## α-quartz SiO2 (P3221), C on O's site next to interstitial F, charge 0, spin 1/2, about C1 symmetry, nucleus: O with 2 Si at 1.61 to 1.62 Å, 2.79 Å from the atom with the most spin
PBEsol on HSE06 geometries results
isotropic ¹⁷O HFCC: -4.27 MHz
anisotropic ¹⁷O hyperfine coupling constant b (A∥ = a + 2b): -3.42 MHz
quadrupolar coupling constant χ of oxygen-17: -5.02 MHz
N↑ − N↓ in the atom's Voronoi cell: 0.021 electrons

## m-hafnium dioxide, interstitial C, charge +3, spin 1/2, about C1 symmetry, nucleus: O with 1 C at 1.35 Å and 3 Hf at 2.23 to 2.41 Å, 1.35 Å from the atom with the most spin
DD-PBE0 on HSE06 geometries results
remark: this charge is never the stable one
isotropic ¹⁷O HFCC: -24.4 MHz
anisotropic ¹⁷O hyperfine coupling constant b (A∥ = a + 2b): -16.7 MHz
quadrupolar coupling constant χ of oxygen-17: -7.76 MHz
N↑ − N↓ in the atom's Voronoi cell: 0.092 electrons

## beta-gallia, complex formed by Al at the Ga position and an O self-interstitial, charge +1, spin 1/2, on the Ga site with 6 O at a mean 2.00 Å, about C1 symmetry, nucleus: O with 1 O at 1.31 Å and 2 Ga at 2.06 Å, part of the defect, 1.31 Å from the atom with the most spin
DD-PBE0 on HSE06 geometries results
isotropic ¹⁷O HFCC: -44.1 MHz
anisotropic ¹⁷O hyperfine coupling constant b (A∥ = a + 2b): -76.0 MHz
quadrupolar coupling constant χ of oxygen-17: -13.3 MHz
N↑ − N↓ in the atom's Voronoi cell: 0.412 electrons

## corundum (aluminium oxide), C at the Al position, charge 0, spin 1/2, about C3 symmetry, nucleus: O with 1 C at 1.40 Å and 3 Al at 1.95 to 2.19 Å, 1.4 Å from the atom with the most spin, mean of 3 alike
HSE results
isotropic ¹⁷O HFCC: -34.3 MHz
anisotropic ¹⁷O hyperfine coupling constant b (A∥ = a + 2b): -11.8 MHz
quadrupolar coupling constant χ of oxygen-17: -9.26 MHz
electric field gradient asymmetry parameter: 0.23
N↑ − N↓ in the atom's Voronoi cell: 0.060 electrons
spin-up minus spin-down s occupation in the atom's PAW sphere: 0.003 electrons